rev-vdW-DF2 run on niobium sulfide NbS (#187), -0.75% uniaxial strain along [1-100] finished: density of states within about 0.2 eV of the Fermi level = 0.626 states/eV per atom, mean Fermi velocity = 5.589 10⁵ m/s, energy relative to the unstrained cell = 0.641 meV/atom, uniaxial stress, positive in tension = -1.693 GPa
hybrid DFT (HSE06) run on B2 CoTi (remark: doubtful) finished: density of states within about 0.2 eV of the Fermi level = 0.312 states/eV per atom, spin polarisation near the Fermi level = 61.95 %, largest spin moment on one atom = 1.723 μB